Simulation summary

crystal, symmetry, theory, mean electron mass [m_e]
FeCr(PO4)2, "R3, rhombohedral", r2SCAN+U, 7.90
CsDyCdSe3, "Cmcm, orthorhombic", r2SCAN+rVV10, 0.56